Simulation summary

1. Mg2CdZn2S5 (space group R3m, no. 160): DFT (PBEsol) wavenumber of the lowest-lying optical phonon at the Brillouin zone centre (negative if imaginary) 31.84 cm^-1, mean high-frequency relative permittivity 5.289, average lattice thermal conductivity at 300 K 7.909 W/m-K, phonon thermal conductivity κ_ph in the plane normal to c at 300 K 9.812 W/m-K, isotopically pure lattice thermal conductivity κ_pure at 300 K, averaged over x, y and z 8.166 W/m-K, directionally averaged long-wavelength refractive index 2.300
2. Bi3AsSe3Te3 (space group R3m, no. 160): PET-MAD-S 1.6+D3(BJ) (machine-learned potential) wavenumber of the lowest-lying optical phonon at the Brillouin zone centre (negative if imaginary) 16.73 cm^-1
3. BaCaAu2Ag2 (space group P-3m1), at 2 GPa: HSE06 hybrid DFT wavenumber of the lowest-lying optical phonon at the Brillouin zone centre (negative if imaginary) 47.78 cm^-1
4. fluorite-type PtAl2 (space group Fm-3m, no. 225), [111] axis strained uniaxially by -2.4%: rev-vdW-DF2 wavenumber of the lowest-lying optical phonon at the Brillouin zone centre (negative if imaginary) 231.6 cm^-1